{"formula": "P6₃/mmc MoS₂(0001) on a P4mm BaTiO₃(100) substrate", "xc": "r2SCAN+rVV10 with HSE06 band edges", "valence offset (film less substrate) [eV]": 1.39, "conduction offset (film less substrate) [eV]": -0.448}
{"formula": "Immm Na₂PtO₂(011) on a P4₂/nmc HfO₂(101) substrate", "xc": "r2SCAN+rVV10 with HSE06 band edges", "valence offset (film less substrate) [eV]": 3.20, "conduction offset (film less substrate) [eV]": 0.0892}
{"formula": "I4/mmm XeF₂(110) on a F4̄3m GaN(110) substrate", "xc": "r2SCAN+rVV10 with HSE06 band edges", "valence offset (film less substrate) [eV]": -0.793, "conduction offset (film less substrate) [eV]": 0.0830}
{"formula": "Pm3̄m Ca₃BiN(110) on a R3̄c AlF₃(101̄4) substrate", "xc": "r2SCAN+rVV10 with HSE06 band edges", "valence offset (film less substrate) [eV]": 9.09, "conduction offset (film less substrate) [eV]": -0.950}
{"formula": "P4₂/mnm MnF₂(100) on an Amm2 BaTiO₃(010) substrate", "xc": "r2SCAN+rVV10 with HSE06 band edges", "valence offset (film less substrate) [eV]": 0.314, "conduction offset (film less substrate) [eV]": 1.62}
{"formula": "F4̄3m CuI(110) on a F4̄3m CdS(110) substrate", "xc": "r2SCAN+rVV10 with HSE06 band edges", "valence offset (film less substrate) [eV]": 1.17, "conduction offset (film less substrate) [eV]": 1.61}
{"formula": "Pm3̄m SrTiO₃(100) on a P4₃2₁2 Cu₂S(101) substrate", "xc": "r2SCAN+rVV10 with HSE06 band edges", "valence offset (film less substrate) [eV]": -0.932, "conduction offset (film less substrate) [eV]": 1.09}
{"formula": "Pnma Mg2SiO4(101) on Fd-3m MgAl2O4(100), fit 2", "xc": "r2SCAN+rVV10 with HSE06 band edges", "valence offset (film less substrate) [eV]": 0.475, "conduction offset (film less substrate) [eV]": -0.0136}
{"formula": "F4̄3m AlAs(110) on a P6₃mc ZnS(101̄0) [4H polytype] substrate", "xc": "r2SCAN+rVV10 with HSE06 band edges", "valence offset (film less substrate) [eV]": 0.612, "conduction offset (film less substrate) [eV]": -0.850}
{"formula": "Pnma Ca3AsN(110) on I41/amd YPO4(100)", "xc": "r2SCAN+rVV10 with HSE06 band edges", "valence offset (film less substrate) [eV]": 5.38, "conduction offset (film less substrate) [eV]": -0.861}
{"formula": "P6₃/mmc BN(0001) on a P6₃/mmc Li₃P(0001) substrate", "xc": "r2SCAN+rVV10 with HSE06 band edges", "valence offset (film less substrate) [eV]": -3.18, "conduction offset (film less substrate) [eV]": 1.05}
{"formula": "R3m InSe(0001) on an I4/mmm Bi₂O₂Te(101) substrate", "xc": "r2SCAN+rVV10 with HSE06 band edges", "valence offset (film less substrate) [eV]": -1.31, "conduction offset (film less substrate) [eV]": -0.384}
{"formula": "Fm3̄m GeTe(111) on a P3̄m1 CaZn₂P₂(0001) substrate", "xc": "r2SCAN+rVV10 with HSE06 band edges", "valence offset (film less substrate) [eV]": 0.113, "conduction offset (film less substrate) [eV]": -1.10}
{"formula": "Pnnm PtO₂(110) on a Pn3̄m SiC₂N₄(110) substrate", "xc": "r2SCAN+rVV10 with HSE06 band edges", "valence offset (film less substrate) [eV]": -0.666, "conduction offset (film less substrate) [eV]": -4.12}
{"formula": "Fm3̄m SrF₂(110) on an I4mm BaSrTi₂O₆(110) [perovskite (100)] substrate, coincidence cell 2", "xc": "r2SCAN+rVV10 with HSE06 band edges", "valence offset (film less substrate) [eV]": -2.55, "conduction offset (film less substrate) [eV]": 3.21}
{"formula": "P4/nmm BiOCl(001) on a Pnma InSbS₃(001) substrate", "xc": "r2SCAN+rVV10 with HSE06 band edges", "valence offset (film less substrate) [eV]": -1.74, "conduction offset (film less substrate) [eV]": -0.526}
{"formula": "Fm-3m HfO2(110) on F-43m InP(110)", "xc": "r2SCAN+rVV10 with HSE06 band edges", "valence offset (film less substrate) [eV]": -2.94, "conduction offset (film less substrate) [eV]": 1.11}
{"formula": "P4/nmm Bi₂OS₂(001) on a C2/m As₂Te₃(100) substrate", "xc": "r2SCAN+rVV10 with HSE06 band edges", "valence offset (film less substrate) [eV]": -0.535, "conduction offset (film less substrate) [eV]": -0.261}
{"formula": "F4̄3m NbFeSb(110) on a F4̄3m ZrCoBi(110) substrate", "xc": "r2SCAN+rVV10 with HSE06 band edges", "valence offset (film less substrate) [eV]": 0.0696, "conduction offset (film less substrate) [eV]": 0.0300}
{"formula": "R3m BaTiO₃(112̄0) on a P4₂/nmc HfO₂(100) substrate", "xc": "r2SCAN+rVV10 with HSE06 band edges", "valence offset (film less substrate) [eV]": 0.153, "conduction offset (film less substrate) [eV]": -2.49}
{"formula": "F-43m ScAuSn(110) on P-4m2 InGaP2(112) [zincblende (110)]", "xc": "r2SCAN+rVV10 with HSE06 band edges", "valence offset (film less substrate) [eV]": 1.11, "conduction offset (film less substrate) [eV]": -0.513}
{"formula": "P3̄m1 BaMg₂As₂(101̄1) on a C2/m SrBi₂O₄(100) substrate", "xc": "r2SCAN+rVV10 with HSE06 band edges", "valence offset (film less substrate) [eV]": 2.18, "conduction offset (film less substrate) [eV]": 0.225}
{"formula": "P3̄m1 SrMg₂Sb₂(101̄1) on a P3̄m1 CaMg₂Bi₂(101̄1) substrate", "xc": "r2SCAN+rVV10 with HSE06 band edges", "valence offset (film less substrate) [eV]": -0.884, "conduction offset (film less substrate) [eV]": -0.159}
{"formula": "Pnma LaGaO₃(100) on a Pnma LaFeO₃(100) substrate", "xc": "r2SCAN+rVV10 with HSE06 band edges", "valence offset (film less substrate) [eV]": -1.08, "conduction offset (film less substrate) [eV]": 0.767}
{"formula": "P4/nmm ThOTe(001) on a Pnma CsPbBr₃(010) substrate", "xc": "r2SCAN+rVV10 with HSE06 band edges", "valence offset (film less substrate) [eV]": 0.154, "conduction offset (film less substrate) [eV]": -0.972}
{"formula": "Cmce P(010) on a Cmc2₁ Si₂N₂O(010) substrate", "xc": "r2SCAN+rVV10 with HSE06 band edges", "valence offset (film less substrate) [eV]": 2.86, "conduction offset (film less substrate) [eV]": -3.40}
{"formula": "Pnnm In₄Se₃(010) on a Fm3̄m GeTe(100) substrate", "xc": "r2SCAN+rVV10 with HSE06 band edges", "valence offset (film less substrate) [eV]": -0.563, "conduction offset (film less substrate) [eV]": -0.221}
{"formula": "P4₂/mnm GeO₂(100) on a Fm3̄m CrN(100) substrate, coincidence cell 2", "xc": "r2SCAN+rVV10 with HSE06 band edges", "valence offset (film less substrate) [eV]": -2.63, "conduction offset (film less substrate) [eV]": -0.498}
{"formula": "Pnma SrZnO₂(001) on an I4̄2d CuInSe₂(101) substrate", "xc": "r2SCAN+rVV10 with HSE06 band edges", "valence offset (film less substrate) [eV]": -1.75, "conduction offset (film less substrate) [eV]": 1.36}
{"formula": "P6₃/mmc InGaO₃(0001) on an I4₁/amd YPO₄(110) substrate, coincidence cell 2", "xc": "r2SCAN+rVV10 with HSE06 band edges", "valence offset (film less substrate) [eV]": 0.665, "conduction offset (film less substrate) [eV]": -3.91}
{"formula": "R3̄m Bi₂Te₃(0001) on a Fd3̄m Si(111) substrate, coincidence cell 3", "xc": "r2SCAN+rVV10 with HSE06 band edges", "valence offset (film less substrate) [eV]": -0.286, "conduction offset (film less substrate) [eV]": -1.14}
{"formula": "R3m BaTiO₃(112̄0) on a P2₁/c SrNb₂O₆(010) substrate", "xc": "r2SCAN+rVV10 with HSE06 band edges", "valence offset (film less substrate) [eV]": 0.429, "conduction offset (film less substrate) [eV]": -0.415}